Within rev-vdW-DF2, the reaction Ru(dmbd)(CO)2* → Ru(CO)2* + dmbd* on Ru(10-11) (dmbd: 2,3-dimethylbutadiene) (remark: this method missed its lab check; DFT didn't follow the whole path) is found to have an activation barrier from the adsorbed reactant of 0.71 eV.